Calculations on Mn substituting for Fe (site 1 of 4) in Fe7PtNi6 (space group P4/mmm, no. 123) (7.14% Mn) with DFT (PBEsol) yield a density of electronic states g(E) within roughly 0.4 eV on either side of the Fermi level of 0.895 states/eV per atom, a near-EF spin polarization of -23.02 %, a M_tot per cell of 44.78 μB and a max. atomic spin moment ms of 2.689 μB.